r2SCAN run on Fe5Ni3 intermetallic (P4/mmm) finished: ρ_calc = 8.27 g/cc, energy above the lowest-energy combination of other phases = 34 meV per atom, atomization energy per atom = 4.71 eV per atom, DOS(EF) = 0.66 per eV per atom
r2SCAN run on FePt5Ga2 intermetallic (Cmmm) finished: ρ_calc = 16.55 g/cc, energy above the lowest-energy combination of other phases = 17 meV per atom, atomization energy per atom = 5.34 eV per atom, DOS(EF) = 0.27 per eV per atom
r2SCAN run on Nd6RhTe5 (neodymium rhodium telluride) (C2/m) finished: ρ_calc = 6.98 g/cc, energy above the lowest-energy combination of other phases = -36 meV per atom, DOS(EF) = 0.51 per eV per atom
r2SCAN run on Ti6SiN4 (Cmcm) finished: ρ_calc = 5.05 g/cc, energy above the lowest-energy combination of other phases = 35 meV per atom, atomization energy per atom = 6.33 eV per atom, DOS(EF) = 0.54 per eV per atom
r²SCAN+rVV10 run on cubic perovskite caesium calcium fluoride (Pm-3m) finished: ρ_calc = 4.22 g/cc, energy above the lowest-energy combination of other phases = -12 meV per atom, atomization energy per atom = 4.92 eV per atom
r²SCAN+rVV10 run on magnesium polonide (MgPo) (F-43m) finished: ρ_calc = 5.33 g/cc, atomization energy per atom = 2.86 eV per atom; vs measured: MgPo (NiAs type, P63/mmc): density = 6.7 g/cm³ (calculated from lattice parameters)
HSE06 run on CrZn15Ge16P32 (I-4) finished: ρ_calc = 4.09 g/cc, energy above the lowest-energy combination of other phases = 13 meV per atom
r²SCAN+U run on Ca2CoTaO6 (calcium cobalt tantalum oxide) (P21/m) finished: ρ_calc = 5.95 g/cc, energy above the lowest-energy combination of other phases = 37 meV per atom
r2SCAN run on Hf7Au10 intermetallic (Cmce) finished: ρ_calc = 16.65 g/cc, energy above the lowest-energy combination of other phases = -1 meV per atom, atomization energy per atom = 5.24 eV per atom, DOS(EF) = 0.16 per eV per atom
r2SCAN run on SrMgO2 (strontium magnesium oxide) (Pnma) finished: ρ_calc = 4.52 g/cc, energy above the lowest-energy combination of other phases = 87 meV per atom, atomization energy per atom = 5.18 eV per atom
HSE06 run on Sr2ErBiO6 (strontium erbium bismuth oxide) (P21/c) finished: ρ_calc = 7.39 g/cc, energy above the lowest-energy combination of other phases = -47 meV per atom
r²SCAN+rVV10 run on CsAlSe2 (C2/c) finished: ρ_calc = 3.97 g/cc, energy above the lowest-energy combination of other phases = -99 meV per atom, atomization energy per atom = 3.87 eV per atom
r2SCAN run on Mg2MoO5 (magnesium molybdenum oxide) (C2/m) finished: ρ_calc = 3.33 g/cc, energy above the lowest-energy combination of other phases = 61 meV per atom, atomization energy per atom = 5.46 eV per atom
r2SCAN run on Fe2Co3 intermetallic (I4/mmm) finished: ρ_calc = 8.48 g/cc, energy above the lowest-energy combination of other phases = 0 meV per atom, atomization energy per atom = 4.86 eV per atom, DOS(EF) = 0.42 per eV per atom
r2SCAN run on Ca2RuSi2 (calcium ruthenium silicide) (C2/m) finished: ρ_calc = 3.80 g/cc, energy above the lowest-energy combination of other phases = 56 meV per atom, atomization energy per atom = 4.58 eV per atom, DOS(EF) = 0.46 per eV per atom
r²SCAN0 run on Y16PdAl15O48 (P-1) finished: ρ_calc = 5.53 g/cc, energy above the lowest-energy combination of other phases = 17 meV per atom
r2SCAN run on Hf3Pd12Cd intermetallic (P4/mmm) finished: ρ_calc = 12.62 g/cc, energy above the lowest-energy combination of other phases = -2 meV per atom, atomization energy per atom = 5.10 eV per atom, DOS(EF) = 0.23 per eV per atom
r2SCAN run on Er2GaAl3 intermetallic (R-3m) finished: ρ_calc = 6.95 g/cc, energy above the lowest-energy combination of other phases = 17 meV per atom, DOS(EF) = 0.53 per eV per atom
r2SCAN run on Sc4SbS3 (P63/mmc) finished: ρ_calc = 4.26 g/cc, energy above the lowest-energy combination of other phases = 38 meV per atom, atomization energy per atom = 5.28 eV per atom, DOS(EF) = 0.55 per eV per atom
r2SCAN run on ZrSnSe4 (P2/m) finished: ρ_calc = 5.27 g/cc, energy above the lowest-energy combination of other phases = 61 meV per atom, atomization energy per atom = 4.11 eV per atom
r2SCAN run on In2SbP (P-4m2) finished: ρ_calc = 5.25 g/cc, energy above the lowest-energy combination of other phases = 54 meV per atom, atomization energy per atom = 2.94 eV per atom
r²SCAN+rVV10 run on BaInBi intermetallic (P3m1) finished: ρ_calc = 6.87 g/cc, atomization energy per atom = 3.24 eV per atom
r²SCANh run on Y27BN26 (Fm-3m), no spin finished: ρ_calc = 5.78 g/cc
r2SCAN run on AgLa3SiS7 (P63) finished: ρ_calc = 4.65 g/cc, energy above the lowest-energy combination of other phases = -32 meV per atom, atomization energy per atom = 5.19 eV per atom